We ran HSE06 on AuInGeSe3 (space group Cmcm) and found that its calculated E_gap is 0.87 eV. When barium titanium nickel arsenide (BaTiNiAs2) (space group I-4m2) is calculated with HSE06, the calculated E_gap is 0.38 eV. We ran r2SCAN+U on Cr5O9 (space group P-1) and found that its calculated E_gap is 0.00 eV. When niobium rhodium boride (Nb2Rh6B) (space group Fm-3m) is calculated with r2SCAN, the calculated E_gap is 0.00 eV. When yttrium iron silicide (Y2FeSi) (space group Amm2) is calculated with HSE06, the calculated E_gap is 0.00 eV. When RhPtCuSn intermetallic (space group F-43m) is calculated with HSE06, the calculated E_gap is 0.00 eV. When La3PS6 (space group Cmc21) is calculated with HSE06, the calculated E_gap is 2.67 eV. We ran r2SCAN on K2C3O5N4 (space group P21/c) and found that its calculated E_gap is 1.97 eV.